Computed values

phonons alone in r²SCAN, at 300 K gives orthorhombic ScCoB4 (Cmmm) (spin-orbit: if heavy) a phonon-limited resistivity at 300 K of 19.17 μΩ cm and a mean free path of electrons at 300 K in r2SCAN, with any correction for spin-orbit coupling of 10.3 nm.
r2SCAN gives the (100) surface of WFeGe (F-43m) (no spin) (remark: may be polar) a surface energy of 3.17 J/m².
r²SCAN+rVV10 predicts that the (0 1 1) surface of triclinic (C2H6)(CH4)(HCl)2(PCl2F) (P1) has a surface energy of 0.07 J/m².
r2SCAN predicts that orthorhombic ordered W0.5Mo0.5 (Cmmm) has a volume of 15.8 Å³ per atom.